First-principles data

## HfTi₃ (space group P4/mmm)
optB88-vdW results
density of electronic states g(E) within roughly 0.2 eV on either side of the Fermi level: 1.685 states/eV per atom
mean carrier speed at the Fermi energy: 3.382 10⁵ m/s

## L12 TaRh₃, ε_[001] = -2.4%, uniaxial
r2SCAN+rVV10 results
density of electronic states g(E) within roughly 0.2 eV on either side of the Fermi level: 0.480 states/eV per atom
mean carrier speed at the Fermi energy: 5.628 10⁵ m/s
strain energy Es: 8.960 meV atom⁻¹
applied uniaxial stress (σ > 0 for tension): -8.131 GPa

## Ti₂Cu (space group P2₁/m)
optB86b-vdW results
density of electronic states g(E) within roughly 0.2 eV on either side of the Fermi level: 1.142 states/eV per atom

## B19 TiPd (space group Pmma)
PBEsol results
density of electronic states g(E) within roughly 0.2 eV on either side of the Fermi level: 1.165 states/eV per atom
mean carrier speed at the Fermi energy: 2.917 10⁵ m/s

## RuPtO₄ (space group Cmmm)
PBEsol results
density of electronic states g(E) within roughly 0.2 eV on either side of the Fermi level: 0.631 states/eV per atom
Voigt–Reuss–Hill shear modulus: 86.32 GPa
Young's modulus E in the Hill approximation: 233.8 GPa
ν_VRH: 0.354
polycrystalline longitudinal elastic wave velocity vl: 6.362 km/s
aggregate shear-wave velocity VS: 3.024 km/s

## GeSiC (space group P3m1), at 12 GPa
HSE12s results
density of electronic states g(E) within roughly 0.2 eV on either side of the Fermi level: 0.166 states/eV per atom

## Hf2ZrSeTe5 (space group P3m1), at 4 GPa
HSE06+D3(BJ) results
density of electronic states g(E) within roughly 0.2 eV on either side of the Fermi level: 0.210 states/eV per atom

## PtCoO₂ delafossite, at 15 GPa
rSCAN results
density of electronic states g(E) within roughly 0.2 eV on either side of the Fermi level: 0.123 states/eV per atom

## V3Ge (space group P4/mmm)
HISS results
density of electronic states g(E) within roughly 0.2 eV on either side of the Fermi level: 0.690 states/eV per atom
mean carrier speed at the Fermi energy: 3.233 10⁵ m/s

## MoVSi₂ (space group P2/m), in the TiVSi₂ lattice
LAK results
density of electronic states g(E) within roughly 0.2 eV on either side of the Fermi level: 0.654 states/eV per atom
mean carrier speed at the Fermi energy: 5.600 10⁵ m/s

## Ni₆SnSb (space group P6̄m2)
PBEsol+SOC results
density of electronic states g(E) within roughly 0.2 eV on either side of the Fermi level: 0.659 states/eV per atom

## Nb₄Ta₃Mo₂ (space group P3̄m1), in the Nb₄W₃Mo₂ lattice
r2SCAN+SOC results
density of electronic states g(E) within roughly 0.2 eV on either side of the Fermi level: 0.982 states/eV per atom